Simulation summary

Formula, Space group, System, Theory, Remark, Result
MgNiSi, "Pnma, no. 62", "(010) surface, 4.0 Å slab", HSE12s, doubtful: it includes the strain energy of another functional's geometry, γ_surf 1.3 J/m^2
Ca2Fe2O4BrCl, "Cm, no. 8", -, r²SCAN, -, "theoretical density 3.654 g/cm^3; average distance from each atom to its closest neighbor 2.193 Å; lattice constant a 10.14 Å; cell length b 3.835 Å; c lattice constant 8.927 Å; ∠(a, c) of the conventional cell 103.7 deg"
WMo3C4, Pmn21, -, r²SCAN, -, lattice constant a 2.911 Å; cell length b 11.29 Å; c lattice constant 5.043 Å; theoretical density 10.41 g/cm^3; average distance from each atom to its closest neighbor 2.192 Å; minimum distance between any two atoms 2.189 Å
ordered Cd0.5Zn0.5Se, "Pmn2_1, no. 31", "neutral vacancy on the Cd sublattice (V_Cd), periodic cell with 32 atoms", r²SCAN, "doubtful: the moment doesn't fit the electron count, so bands are partly filled on this k-mesh", M_tot per cell 1.041 μ_B; highest spin magnetic moment among all atomic sites 0.138 μ_B
CsInBr3, P-1, "Se substituting for Br (site 1 of 3), 1 in 18", HSE06, -, calculated ε(lowest unoccupied) − ε(highest occupied) 1.278 eV; M_tot per cell 1 μ_B; highest spin magnetic moment among all atomic sites 0.331 μ_B
Na2TlPS4, "I-42m, no. 121", "(100) surface, 3.5 Å slab", LDA, -, ionization potential (IP) 5.5 eV
Ca2Pt4GaSi3, "C222, no. 21", "As substitutional on Si (As_Si) (5-fold site), 1 out of 9", optPBE-vdW, doubtful: it includes the strain energy of another functional's geometry, ΔE_sub 0.5 eV
SrCuO2, Cmcm, "(100) surface, 8.9 Å film", PBEsol, -, DOS within ~0.2 eV of E_F 0.256 states/eV per atom
HfZrMoO6, P1, -, PBEsol, -, lattice constant a 3.297 Å; cell length b 4.044 Å; c lattice constant 7.873 Å; theoretical density 7.734 g/cm^3; average distance from each atom to its closest neighbor 2.056 Å; avg. distance from Hf to its 7 NNs 2.138 Å
In2TeSe, P-3m1, "sheet, 2 layers", rev-vdW-DF2, -, electron affinity (EA) 5.0 eV
Co2Ag2CuRu, "C2/m, no. 12", -, HSE06, doubtful: it includes the strain energy of another functional's geometry, enthalpy of formation 0.3 eV per atom
Y2SiSe, R-3m, "(10-10) surface, 4.7 Å film", HSE06, -, calculated E_g 0.0 eV